First-principles data

1. monoclinic Al5NiRu4 (C2/m), -1.5% [010] uniaxial strain: DFT-r2SCAN computed band gap 0.00 eV
2. tetragonal Fe5Sc4Zr (P4/mmm), at 6 GPa: MS-PBEl (remark: doubtful) spin polarisation near the Fermi level -55.95 %
3. V6AlSn (Pm-3): DFT-PBEsol density of states within about 0.2 eV of the Fermi level 1.647 states/eV per atom, spin polarisation near the Fermi level -8.90 %, shear modulus (Hill average) 23.60 GPa, Young's modulus (Hill average) 67.72 GPa, elastic constant C11 232.8 GPa, elastic constant C12 142.9 GPa
4. La3Ru2Ge3 (C2/m), +1% biaxial strain in the (010) plane: DFT-PBEsol density of states within about 0.2 eV of the Fermi level 0.568 states/eV per atom, energy relative to the unstrained cell 1.963 meV/atom, mean in-plane stress, positive in tension 1.382 GPa
5. cubic CdGeMg (F-43m), +1.5% [111] uniaxial strain: HISS (remark: doubtful: the result may have an error that comes from the set-up or the analysis) volume 22.1 Å³/atom
6. tetragonal CdCuGaHgTe4 (I-4): PET-OMAD-S (machine-learned potential) (remark: without LO-TO splitting) highest zone-center phonon 189 cm-1
7. 1T-PdSe2, initially octahedrally coordinated, 1T: rVV10 density of states within about 0.2 eV of the Fermi level 0.439 states/eV per atom, mean Fermi velocity 5.291 10⁵ m/s, energy relative to the Pnnm structure -28.44 meV/atom
8. Zr2PtNiSi2 (R3m): PET-OMat-S (machine-learned potential) formation energy -0.90 eV/atom